Compound; Case; Theory; Remark; Result
aqueous cleavage of the In-O bond of [In(OH)3-OSi(OH)3]⁻ (a cluster model of a silicate of In) by H2O2 (keeping its O-O bond); 3 additional explicit waters, etchant concentration 1 mol/L, via initial coordination of the entering group to the metal; ωB97M-V/C-PCM//B3LYP-D4; "this method missed its lab check; includes the metal's uptake of water; the metal may hold too few waters; forms with a further bridge, which can be much lower, were left out"; ΔG of the product complex vs. separated reactants (25 °C) 7.7 kJ mol⁻¹
CuAu-ordered Ga0.5Al0.5As; carbon at the gallium position (C_Ga), chemically ordered alloy; DFT (r2SCAN); -; "unpaired-electron count n_unp at a net charge of +1 0.0; unpaired-electron count n_unp at a net charge of 0 1; unpaired-electron count n_unp at a net charge of -1 0.0; C site-projected magnetic moment inside the PAW augmentation sphere, defect charge 0 0.14 μ_B"
the aqueous cleavage of the Si-O bond of SiH2(OSiH3)-OSiH3 (a cluster model of hydrogen silsesquioxane) by HF2⁻; 3 further explicit waters, etchant at 1 mol/L, associative path; DLPNO-CCSD(T)/CBS//B3LYP-D4 plus ωB97M-V/SMD solvation; this method missed its lab check; "ΔGRC relative to isolated reactants (T = 25 °C) 38.5 kJ mol⁻¹; Gibbs free energy of the first transition state (Si-F bond formation) relative to the separated reactants at 25 °C 49.6 kJ mol⁻¹; ΔG(separated reactants → intermediate adduct) at 25 °C 39.2 kJ mol⁻¹; free energy of the second transition state (Si–O bond breaking and hydrogen transfer) with respect to the isolated reactants at 25 °C 40.6 kJ mol⁻¹; ΔG of the product complex vs. separated reactants (25 °C) 8.8 kJ mol⁻¹"
freestanding (100)-oriented antipolar Pbca HfO2 thin film with a thickness of 6 cation layers; indexing cell: 10.0 × 5.2 × 5.0 Å, supercell: 1×2, surfaces: bare; r2SCAN+rVV10; not checked against measurements; "average bond length in cation layer 1 from the surface (averaged over both surfaces) 2.050 Å; average bond length in cation layer 2 from the surface (averaged over both surfaces) 2.128 Å; average bond length in cation layer 3 from the surface (averaged over both surfaces) 2.133 Å"